- Hf3TaN [No. 221]: r²SCAN E_form -0.8 eV per atom
- HfNi2Zn [No. 123]: r2SCAN+rVV10 E_form -0.3 eV per atom